First-principles data

PBEsol run on Mg₃Pd₄Sb₄ (P4̄3m, No. 215) finished: magnetic moment = 0.00 μB per atom
r2SCAN run on Mg₂GaTaO₆ (R3, No. 146) finished: magnetic moment = 0.00 μB per atom
PBEsol run on SrRhCuGe₂ (I4̄m2, No. 119) finished: magnetic moment = 0.00 μB per atom
PBEsol run on Ho2ThMgAs4 (P4/mmm) (remark: 4f moments left out) finished: magnetic moment = 0.00 μB per atom
HSE06 run on GaBN₂ (R3̄m, No. 166) finished: magnetic moment = 0.00 μB per atom
r2SCAN run on AcGe3 (P63/mmc) finished: magnetic moment = 0.00 μB per atom
rev-vdW-DF2 run on Dy2MgO2Cl4 (P-3m1) (remark: 4f moments left out) finished: magnetic moment = 0.00 μB per atom
r²SCAN+rVV10 run on K2MgH4 (I4/mmm) finished: magnetic moment = 0.00 μB per atom
r2SCAN run on LaIrSbO (P4/nmm, No. 129) finished: magnetic moment = 0.00 μB per atom
r²SCAN+rVV10 run on As₄Se₅I₂ (R3̄m, No. 166) finished: magnetic moment = 0.00 μB per atom
r2SCAN run on CaSb₂O₄ (P4₂/mbc, No. 135) finished: magnetic moment = 0.00 μB per atom
r²SCAN+rVV10 run on celestine (SrSO4) (Pnma) finished: magnetic moment = 0.00 μB per atom
r2SCAN run on NaLiB₁₂C₂ (Pm, No. 6) finished: magnetic moment = 0.00 μB per atom
r²SCAN+rVV10 run on Ba₃SnN (P6₃/mmc, No. 194) finished: magnetic moment = 0.16 μB per atom
r2SCAN run on KCu₆Se₅ (P4̄m2, No. 115) finished: magnetic moment = 0.00 μB per atom
r2SCAN run on cubic perovskite CsHgF3 (Pm-3m) finished: magnetic moment = 0.00 μB per atom
r²SCAN+rVV10 run on KTeS (I-42d) finished: magnetic moment = 0.00 μB per atom
r2SCAN run on Ca₃SnH (Pm3̄m, No. 221) finished: magnetic moment = 0.00 μB per atom
r2SCAN run on BaSnO₂ (C2/c, No. 15) finished: magnetic moment = 0.00 μB per atom
PBE run on Zr4CON2 (Pmmm) finished: magnetic moment = 0.00 μB per atom
r²SCAN+D4 run on YO(NO₃) (Pmmn, No. 59) finished: magnetic moment = 0.00 μB per atom
r²SCAN+rVV10 run on KBa₄Nb₃S₁₂ (P1, No. 1) finished: magnetic moment = 0.00 μB per atom
r2SCAN run on Th2Au2Cd (P4/mbm) finished: magnetic moment = 0.00 μB per atom
r2SCAN run on LuB₂C₂ (P4/mbm, No. 127) finished: magnetic moment = 0.00 μB per atom
r2SCAN run on TlRhS₂ (R3̄m, No. 166) finished: magnetic moment = 0.00 μB per atom
PBEsol run on TaHS (P3̄m1, No. 164) finished: magnetic moment = 0.00 μB per atom
r²SCAN+rVV10 run on NaZn₂Cl₅ (P2₁, No. 4) finished: magnetic moment = 0.00 μB per atom
r2SCAN run on Cs2Cu3InS4 (C222) finished: magnetic moment = 0.00 μB per atom
r2SCAN run on Mg2SnGeP4 (I-4) finished: magnetic moment = 0.00 μB per atom
r²SCAN+rVV10 run on RbBiS₂ (P2₁/c, No. 14) finished: magnetic moment = 0.00 μB per atom
r²SCAN+rVV10 run on RbCdIn₇ (P4/mmm, No. 123) finished: magnetic moment = 0.00 μB per atom
r²SCAN+rVV10 run on K2NaBAs2 (Immm) finished: magnetic moment = 0.00 μB per atom